Simulation summary

At the DFT (r2SCAN) level, hexagonal HfNbCSn (P-6m2) shows an enthalpy of formation of -0.67 eV atom⁻¹.
At the DFT (r2SCAN) level, trigonal La3AlS6 (P3m1) shows a CBM effective mass of 1.68 mₑ.